TiSnPb₂O₆ (space group Fm3̄m), -2.25% biaxial strain in the (001) plane, other dimensions held by PBEsol => mh* (harmonic average over directions) 0.471 m_0, strain energy Es 18.54 meV/atom, avg. in-plane stress (+ = tension) -10.79 GPa
ZrHf3O8 (space group P-4m2) by WC => computed electronic band gap 4.0 eV